Cd2HfNa3O6 [C2/m, No. 12] was studied in r2SCAN meta-GGA, where its nearest-neighbour Hf–O distance equals 2.10 Å, its nearest-neighbour Cd–O distance equals 2.27 Å and its nearest-neighbour Na–O distance equals 2.36 Å.